Calculated properties

Formula  Symmetry  System  Method  Remark  Result
Ti at the coincidence interface of Mo(110) with Ti(0001)  -  areal solute density 1/1.05 nm⁻², commensurate 15:14 surface cells, θ = 0.4°, ε(Ti) = 1.4%, -0.6%  r²SCAN  this method missed its lab check; an idealized interface, with no sites tried inside the Ti; the partner has distorted; a lower, rearranged form isn't counted; the host has moments that may be an artifact  Rice-Wang change in the work of separation per solute atom (negative if embrittling) (solute on the Mo fracture surface) -0.26 eV; change in the work of separation per area (solute on the Mo fracture surface) -0.04 J/m²
dissociation of adsorbed CHC to adsorbed CH and C on the Ir(111) surface with atomic nitrogen preadsorbed at a coverage of 5.8 nm⁻²  -  surface cell area 1.03 nm²  rev-vdW-DF2  this method missed its lab check on clean surfaces' barriers; the layer rearranges into a higher form than its reference, and a lower one may exist  activation barrier from the adsorbed reactant 1.32 eV
orthorhombic MgZnO2  Pmc21  molybdenum interstitial defect, ordered phase of the alloy  r²SCAN  the spin is unsure; a lower state may be missing  unpaired electrons (charge +5) 1; unpaired electrons (charge +3) 1; unpaired electrons (charge +2) 2
extra hydrogen atom in an interstitial position near the boundary between HfO2 (amorphous) and WS2 (monolayer)  -  depth of 5.6 Å in amorphous HfO2 from interface 2, 1 O neighbor(s) in charge state +1, 3 Hf neighbor(s) in charge state -1  HSE06+D3(BJ)  one site in one model; one charge is only metastable; its depth differs with its charge; this method missed its lab check; includes rebonding  mass-weighted displacement ΔQ between the charge states (+1/-1) 10.2 amu^½ Å
wurtzite GaN  P63mc  Fe on Ga's site next to Zn on Ga's site, charge 0, spin 2, about C1 symmetry, nucleus: Ga with 4 N at 1.94 to 1.96 Å, 3.2 Å from the atom with the most spin  HSE  the isotropic part lacks core polarization  isotropic ⁶⁹Ga hyperfine coupling a 23.0 MHz; axial ⁶⁹Ga hyperfine coupling b (A∥ = a + 2b) 1.75 MHz
cubic Co (cobalt)  Fm-3m  substitutional-interstitial Mn-H pair (Mn on the Co site), supercell of 108 sites, pair distance 3.05 Å, 3 shared host neighbours, H with 6 neighbouring Co  PBEsol on rescaled r²SCAN geometries  not checked against measurements  binding energy (positive if they attract) 0.012 eV
rutile TiO2  P42/mnm  Cr on Ti's site, charge 0, spin 1, about C2 symmetry, nucleus: O with 2 Ti at 1.93 to 1.96 Å and 1 Cr at 1.94 Å, 1.94 Å from the atom with the most spin, mean of 2 alike  DD-PBE0 on HSE06 geometries  -  isotropic ¹⁷O hyperfine coupling a 1.93 MHz; axial ¹⁷O hyperfine coupling b (A∥ = a + 2b) 1.77 MHz; quadrupole coupling eQVzz/h of ¹⁷O -2.49 MHz; net spin on the atom (in its Voronoi cell) 0.013 electrons
excess helium atom in a-WSi2  -  in one cell, at the highest saddle of the easiest endless path, with nearby atoms W 1.81, Si 2.23, W 2.38 Å away, without zero-point energy  PBEsol on rescaled r²SCAN geometries  not checked against measurements; for H in metallic glasses such barriers are mostly above the measured ones; a learned potential made the glass  activation energy of permeation (per atom, from He gas) 3.26 eV
4-layer GaS stack with AbbA BccB AbbA BaaB stacking  -  site order: bottom to top, uppercase = anion  DFT-LDA  not checked against measurements  spacing between the facing atomic planes of layers 1 and 2 (from the bottom) 3.013 Å; spacing between the facing atomic planes of layers 2 and 3 (from the bottom) 3.011 Å; spacing between the facing atomic planes of layers 3 and 4 (from the bottom) 3.058 Å
α-quartz germanium dioxide  P3121  complex formed by a nitrogen atom occupying an oxygen lattice site and an aluminum atom occupying a germanium lattice site, charge 0, spin 1, about C1 symmetry, nucleus: O with 1 Al at 1.71 Å and 1 Ge at 1.71 Å, 2.82 Å from the atom with the most spin  HSE  -  isotropic ¹⁷O hyperfine coupling a -3.47 MHz; axial ¹⁷O hyperfine coupling b (A∥ = a + 2b) -2.22 MHz; quadrupole coupling eQVzz/h of ¹⁷O -5.95 MHz; field-gradient asymmetry η 0.23; net spin on the atom (in its Voronoi cell) 0.023 electrons; net s spin on the atom (in its PAW sphere) 0.001 electrons
gaseous SiCl(NCO)  -  name: chloro(isocyanato)silicon  G0W0@ωB97X-D3(BJ)//ωB97X-D3(BJ)  -  binding energy of occupied level 1 (counted from the highest, with levels of like energy grouped) 10.0 eV; binding energy of occupied level 2 (counted from the highest, with levels of like energy grouped) 11.9 eV; binding energy of occupied level 3 (counted from the highest, with levels of like energy grouped) 11.9 eV; binding energy of occupied level 4 (counted from the highest, with levels of like energy grouped) 12.8 eV; binding energy of occupied level 5 (counted from the highest, with levels of like energy grouped) 13.0 eV; binding energy of occupied level 6 (counted from the highest, with levels of like energy grouped) 15.0 eV
ZnInGaO4  R3m  Fe on Zn's site, ordered model, charge +1, 5 unpaired electrons, no free-carrier scattering, 1e20 defects/cm³, 300 K, relaxation-time approximation  r²SCAN + T-matrix and Boltzmann transport  this method missed its lab check on dopants that give free carriers; the defect's scattering is probably a little low; leaves out scattering by the defect's spin or reorientation; the real, disordered material conducts heat much less well  phonon mean free path (below which 50% of the heat is carried) 170 nm